With r2SCAN+rVV10, we obtain for Cu(111) in contact with β-NaFeO2-structured LiGaO2(100) (remark: this method failed a lab check: a work of adhesion's change between two substrates) a work of separation of 0.94 J/m², a work of adhesion (at most twice the metal's surface energy) of 0.94 J/m² and a contact angle of 119 degrees.
Calculations on R-3m YOF(0001) on I-42d SiO2(101) with r2SCAN+rVV10 yield a work of separation of 0.41 J/m² and an interface dipole of -1.38 eV.
Calculations on Pm-3m LaSn3(100) on P-43m Cu3NbS4(100) with r2SCAN+rVV10 (remark: this method failed a lab check: work of separation) yield a work of separation of 0.79 J/m².
Calculations on P21/m Ir4Si5(001) on I41md NbP(001) with r2SCAN+rVV10 (remark: the work of separation and contact potential missed their lab checks) yield a work of separation of 2.63 J/m² and a contact potential of 0.11 eV.
With r2SCAN+rVV10, we obtain for an orthorhombic Pt2Ge3(100)/hexagonal AlN(10-10) junction (remark: this method failed a lab check: work of separation) a work of separation of 1.55 J/m².
With r2SCAN+rVV10, we obtain for Cmcm HfSi2(010) on P3121 GeO2(10-11) (remark: this method failed a lab check: work of separation) a work of separation of 2.16 J/m².
Calculations on a cubic YNiBi(110)/cubic C(110) junction with r2SCAN+rVV10 yield a work of separation of 2.83 J/m² and an interface dipole of -1.64 eV.
With r2SCAN+rVV10, we obtain for an orthorhombic MoO3(100)/cubic C(110) junction a work of separation of 0.91 J/m² and an interface dipole of 1.94 eV.
Calculations on Fm-3m YB12(111) on Pm-3m LaB6(111) with r2SCAN+rVV10 (remark: the work of separation and contact potential missed their lab checks) yield a work of separation of 3.09 J/m² and a contact potential of 1.24 eV.
With r2SCAN+rVV10, we obtain for a tetragonal HfH2(112)/tetragonal Y2Ge2O7(001) junction (remark: this method failed a lab check: work of separation) a work of separation of 2.01 J/m².
With r2SCAN+rVV10, we obtain for Zn(0001) on TiO2(100) (rutile structure) (remark: this method failed a lab check: a work of adhesion's change between two substrates) a work of separation of 0.54 J/m², a work of adhesion (at most twice the metal's surface energy) of 0.54 J/m² and a contact angle of 94 degrees.
Calculations on F-43m BN(110) on P3121 GeO2(10-11) with r2SCAN+rVV10 yield a work of separation of 1.01 J/m² and an interface dipole of -0.10 eV.
With r2SCAN+rVV10, we obtain for R-3c Al6Ge5(10-11) on R-3 CaPtF6(01-12) a work of separation of 3.19 J/m² and an interface dipole of -1.07 eV.
With r2SCAN+rVV10, we obtain for a sulvanite-type Cu3VSe4(110)/cubic CeO2(110) junction a work of separation of 0.74 J/m² and an interface dipole of 2.75 eV.
With r2SCAN+rVV10, we obtain for a cubic Cu3NbS4(110)/rhombohedral KLaS2(0001) junction a work of separation of 0.80 J/m² and an interface dipole of 4.85 eV.
Calculations on a Pu2C3-type Y2C3(100)/hexagonal LiPd(10-10) junction with r2SCAN+rVV10 yield a work of separation of 2.08 J/m² and a contact potential of -0.24 eV.